{"compound": "α-cristobalite SiO2(101) with 4.9 single silanols per nm²", "system": "reaction O-AlEt2* + O3 → O-AlEt(CH2CH2-OOOH)* (oxidant's insertion; following O-H* + AlEt3 → O-AlEt2* + C2H6; the grafted Al is bonded to one O and one OH of the surface), 1.63 nm² cell", "method": "HSE06-D3(BJ)//r²SCAN+rVV10", "remark": "not checked against measurements", "reaction energy from separated reactants to product [eV]": -2.13, "E_rxn at the most stable site found (product vs. separated reactants) [eV]": -2.57}
{"compound": "InGaZnO4", "space_group": "P2/m", "system": "vacancy of In next to interstitial H, with its cations ordered, on the In site with 6 O neighbours at a mean 2.19 Å, net spin 2 μB at charge +2 and 1 μB at charge +1", "method": "HSE06", "remark": "the same atoms are lower as another defect; one vibration describes it poorly; such barriers missed their lab check, and real ones can be far lower", "classical thermal barrier for electron capture from the 1D configuration-coordinate model, starting charge state +2 [eV]": 0.02, "classical hole trapping barrier from configuration-coordinate potential energy curves, defect charge +1 before capture [eV]": 0.17}
{"compound": "a-InGaO (In:Ga = 1:2)", "system": "O atom (bonded to 2 In and 1 Ga; 2.74 Å from the defect) at an O vacancy (charge +2; the missing O was bonded to 3 In and 1 Ga; nearest metals In at 2.3 Å, In at 2.3 Å, Ga at 2.5 Å, In at 2.9 Å and Ga at 3.6 Å)", "method": "r2SCAN", "remark": "not checked against measurements; a learned potential made the glass; includes a lasting rearrangement of the glass; without the cell's charged background, about 0.2 eV higher per unit of positive charge; with the core hole its sign may differ", "initial-state O 1s core-level binding energy shift relative to the O average in the defect-free film [eV]": 0.09, "initial-state contribution to the O 1s binding energy shift, referenced to the same atom with no defect present [eV]": 0.42}
{"compound": "clean (001)-oriented monoclinic HfO2 surface", "system": "C atom (bonded to 3 C and Ru) of intact adsorbed Ru(EtCp)2, coverage 0.95 per nm²", "method": "r²SCAN ΔSCF on r²SCAN+rVV10 geometries", "remark": "its lab check passed, but had no case like this; the surface is metastable, as it has a lower form; partly dissociated, with a bond stretched by over 18%; a bond of the surface opens", "C 1s binding energy (referenced to the vacuum level of the adsorbate-free surface, calibrated to one measured line) [eV]": 290.63}
{"compound": "a-InZnO (In:Zn = 1:2)", "system": "In atom (neighbours O at 2.11, 2.11, 2.14, 2.15 and 2.28 Å; nearest metal Zn at 3.05 Å; 2.43 Å from the defect) at an O vacancy (charge +2; the missing O was bonded to 2 In and 2 Zn; nearest metals In at 2.4 Å, In at 2.4 Å, Zn at 2.5 Å, Zn at 2.5 Å and Zn at 2.8 Å)", "method": "LAK on r²SCAN geometries", "remark": "such values missed their lab check, which had only other elements; a learned potential made the glass; includes a lasting rearrangement of the glass", "¹¹⁵In nuclear quadrupole coupling constant (C_Q) [MHz]": 307, "asymmetry parameter η of the electric field gradient tensor": 0.10}
{"compound": "free-standing β-Ga2O3 (100) slab (C2/m phase) with 6 cation layers", "system": "indexed on a 12.2 × 3.0 × 5.8 Å cell, 2×1 cell, bare, doped with 2 N for O and 1 O vacancy per 35 Å² cell, dopants in the second cation layer", "method": "one-shot HSE06 on r²SCAN+rVV10 orbitals and geometries", "remark": "the same calculation in r2SCAN+rVV10 missed its lab check", "energy of segregation from the center of the slab (negative if exothermic) [eV per N]": 0.337}
{"compound": "the reaction Ru(tmm)(CO)3(g) + 26/9 O3(g) → Ru(s) + 4 CO2(g) + 3 CO(g) + 7/3 H2(g) + 2/3 H2O(g)", "system": "tmm: trimethylenemethane", "method": "ωB97M(2) with measured sublimation enthalpies", "remark": "the same calculation in ωB97M-V missed its lab check", "reaction enthalpy at 298 K [eV]": -21.99}
{"compound": "Al2O3 on InGaZn4O7 (both amorphous)", "system": "Zn atom (bonded to 4 O at 1.90 to 2.03 Å; 2.9 Å from the defect's centre; 5.3 Å into the amorphous InGaZn4O7 from the other interface) at interstitial H (charge +1; 6.9 Å into the amorphous InGaZn4O7 from the interface) in a stack", "method": "HSE06 ΔSCF", "remark": "atoms' shifts narrowly missed their lab check; one small model of the interface; atoms move off their sites", "Zn 2p core-level shift (CLS) referenced to the same atom in the defect-free cell [eV]": 0.76}
{"compound": "sapphire (aluminum oxide)", "system": "(Ga_{Al} + H_{i}) complex, net spin 0 μB at charge +1 and 1 μB at charge 0, in a metastable form at charge 0", "method": "DD-r²SCAN", "remark": "one charge is never the lowest (negative U); such values missed their lab check", "vertical optical transition energy for electron ionization at q = 0 [eV]": 4.10, "photon energy of vertical emission on hole capture at charge 0, if radiative [eV]": 6.05}
{"compound": "titanium disilicide", "space_group": "Fddd, orthorhombic", "system": "isolated 0.87 nm thick (111) slab, with a the shortest axis and c the longest, 14 atomic layers, both faces Si-terminated and cut 0.28 Å above the next Si layer, with 4.4 Cl atoms/nm² adsorbed in an ordered layer on the top face", "method": "r2SCAN", "perpendicular offset Δz of Cl above the highest-lying atom of the film [angstrom]": 1.99, "shortest Cl–Si adsorbate–substrate distance [angstrom]": 2.07}
{"compound": "copper dialuminide", "space_group": "I4/mcm, tetragonal", "system": "vacancy-assisted rhenium migration, on Al's site, paired with a vacancy of Al", "method": "r2SCAN", "remark": "not checked against measurements; activation energies built on it missed their lab check", "in-plane migration barrier, (110) plane [eV]": 1.29, "upper bound on the 3D migration barrier [eV]": 1.46, "highest saddle-point energy for solute jumps, relative to the most stable solute–vacancy pair [eV]": 1.29}
{"compound": "wurtzite GaN", "space_group": "P63mc", "system": "Be on Ga's site next to Zn on Ga's site, charge -1, spin 1/2, about C1 symmetry, nucleus: Ga with 4 N at 1.95 to 1.97 Å, 4.59 Å from the atom with the most spin", "method": "r²SCAN on HSE06 geometries", "∫(ρ↑ − ρ↓) dV over the atom's Voronoi cell [electrons]": 0.006}